DFT results

crystal  symmetry  system  functional  result
Ni3CoGe2Si2  Pm  under uniaxial strain of +3% in the [010] direction  PBEsol  longest Co bond length in the first coordination shell 2.835 angstrom; average Poisson strain -1.335 %
Co11Ru  Pmm2  (001) biaxial strain, ε = -2%  PBE  longest Co bond length in the first coordination shell 2.572 angstrom; lattice strain perpendicular to the (001) planes 1.594 %